Crystal & Space group & System & Functional & Result & experiment \\
\hline
YSc3In2N6 & C2/m & - & DFT-PBEsol & a-axis lattice constant 10.34 Å; lattice parameter b 4.622 Å; c-axis lattice parameter 6.511 Å; calculated density 6.075 g cm⁻³; mean nearest-neighbor separation 2.264 Å; conventional-cell β 109.1 deg & - \\
KFe2As2 & I4/mmm & Pt_{Fe} defect, 1 in 10 & DFT-PBEsol & a-axis lattice constant 3.772 Å; c-axis lattice parameter 13.58 Å; doped-site bond distance d_avg, averaged over the 8 nearest neighbours 2.565 Å; volumetric strain based on volume per atom 2.353 % & - \\
LaAgZnAs2 & P3m1 & Au substituting for Ag, 1 in 6 & DFT-PBEsol & a-axis lattice constant 4.291 Å; c-axis lattice parameter 6.892 Å; doped-site bond distance d_avg, averaged over the 4 nearest neighbours 2.613 Å; volumetric strain based on volume per atom -0.078 % & - \\
Ta3NbC4 & P-6m2 & - & DFT-r2SCAN & a-axis lattice constant 3.706 Å; c-axis lattice parameter 8.815 Å & - \\
Cd3S2Se & P3m1 & Cl substituting for Se (site 2 of 2), 25% Cl & DFT-PBEsol & a-axis lattice constant 4.184 Å; c-axis lattice parameter 20.73 Å; doped-site bond distance d_avg, averaged over the 4 nearest neighbours 2.754 Å; volumetric strain based on volume per atom 1.089 % & - \\
K3BiO3 & P2_13 & - & DFT-PBEsol & a-axis lattice constant 8.355 Å & - \\
CeZrO2S2 & R3m & - & PBE+D3(BJ) & a-axis lattice constant 3.777 Å; c-axis lattice parameter 26.36 Å; calculated density 5.008 g cm⁻³; mean nearest-neighbor separation 2.362 Å; average interlayer spacing 8.786 Å & - \\
CoAgAl2 & P4/mmm & - & DFT-PBEsol & a-axis lattice constant 2.849 Å; c-axis lattice parameter 6.696 Å; calculated density 6.744 g cm⁻³; mean nearest-neighbor separation 2.539 Å; shortest interatomic distance 2.449 Å & - \\
NiCu2 & Fm-3m & Pt substituting for Ni, 1 in 8 & DFT (LDA) & a-axis lattice constant 5.362 Å; doped-site bond distance d_avg, averaged over the 8 nearest neighbours 2.434 Å; volumetric strain based on volume per atom 2.494 % & - \\
Zr2TaNbN4 & Pmm2 & Sc_{Zr} defect (site 1 of 2), 12.5% Sc & DFT-r2SCAN & a-axis lattice constant 3.061 Å; lattice parameter b 5.513 Å; c-axis lattice parameter 5.337 Å; doped-site bond distance d_avg, averaged over the 6 nearest neighbours 2.276 Å; volumetric strain based on volume per atom -0.376 % & - \\
Mg4TeSe3 & P-43m & As_{Se} defect, 1 in 12 & DFT-PBEsol & a-axis lattice constant 6.065 Å; doped-site bond distance d_avg, averaged over the 4 nearest neighbours 2.612 Å; volumetric strain based on volume per atom 0.184 % & - \\
potarite (PdHg) & - & Cd_{Hg} defect, 1 in 16 & DFT-PBEsol & a-axis lattice constant 3.031 Å; c-axis lattice parameter 3.712 Å; doped-site bond distance d_avg, averaged over the 12 nearest neighbours 2.891 Å; volumetric strain based on volume per atom -0.198 % & - \\
La4MgOS6 & P6_3mc & - & DFT-PBE & a-axis lattice constant 9.552 Å; c-axis lattice parameter 6.841 Å & - \\
hafnium titanate & P2/c & - & DFT-PBE & a-axis lattice constant 5.506 Å; lattice parameter b 5.519 Å; c-axis lattice parameter 5.813 Å; calculated density 6.183 g cm⁻³; mean nearest-neighbor separation 1.961 Å; conventional-cell β 118.0 deg & HfTiO4 (Pbcn): density 7.21 g/cm³ \\
wurtzite SiGe & P63mc & - & DFT-PBE & a-axis lattice constant 3.941 Å; c-axis lattice parameter 6.508 Å; calculated density 3.820 g cm⁻³; mean nearest-neighbor separation 2.418 Å; d_min (non-H atoms only) 2.418 Å & - \\
CdZnAsI & R3m & Al_{Zn} defect, 1 in 7 & DFT-PBEsol & a-axis lattice constant 4.448 Å; avg. dopant–NN distance 2.379 Å; volumetric strain based on volume per atom 0.726 % & - \\